Within r²SCAN with HSE06 band edges, a H interstitial defect in α-bismuth tetratitanate (growth conditions most conducive to defect formation) is found to have an E_form (EF at midgap) of 0.11 eV.
Within r²SCAN with HSE06 band edges, a vanadium substitutional on Ga in chalcopyrite AlGaAs2 (growth conditions most conducive to defect formation) is found to have an E_form (EF at midgap) of 1.22 eV.